{"formula": "SrLu2S2H4", "sg": "I4/mmm", "case": "-0.5% uniaxial deformation along [100]", "xc": "r²SCAN", "lowest q = 0 optical phonon frequency ν_opt (minus sign if imaginary) [1/cm]": 71.38}